Computed values

Al8Hf3Sc in No. 156, neutral Hf vacancy (next to 12 Al, 1 Hf and 3 Sc), 36-atom supercell, elemental reference states by r²SCAN+SOC (remark: doubtful: it includes the strain energy of another functional's geometry) -> defect formation enthalpy ΔH_f 2.40 eV
K2As3 in No. 69, neutral K vacancy (8-fold site), in the potassium-rich limit, using a cell of 30 atoms by HSE06 (remark: doubtful: it includes the strain energy of another functional's geometry) -> defect formation enthalpy ΔH_f 1.89 eV
Pt3Ag4 in R3, neutral Pt-on-Ag antisite (site 1 of 2), 28-atom cell, Ag-rich by LDA (remark: doubtful: it includes the strain energy of another functional's geometry) -> defect formation enthalpy ΔH_f -0.06 eV
Al2CuIr in No. 67, neutral Ir vacancy, 32-atom supercell, elemental reference states by r²SCAN+rVV10 -> defect formation enthalpy ΔH_f 3.67 eV
Cd5Mg2Se2Te5 in No. 8, neutral antisite Se on the Cd sublattice (site 4 of 5), 42-atom supercell, elemental reference states by HSE06 (remark: doubtful: it includes the strain energy of another functional's geometry) -> defect formation enthalpy ΔH_f 2.59 eV
Eu2O2S in No. 164, neutral S vacancy, 30-atom supercell, elemental reference states by PET-OMat-S (machine-learned potential) -> defect formation enthalpy ΔH_f 0.21 eV
Nb2Ta4C3 in No. 157, neutral native Ta interstitial, 27-atom supercell, elemental reference states by PET-OMat-S (machine-learned potential) -> defect formation enthalpy ΔH_f 8.29 eV
NbZr3S8 in No. 166, neutral S vacancy (next to 1 Nb and 2 Zr), 24-atom supercell, elemental reference states by r²SCAN+rVV10 (remark: doubtful: it includes the strain energy of another functional's geometry) -> defect formation enthalpy ΔH_f 3.61 eV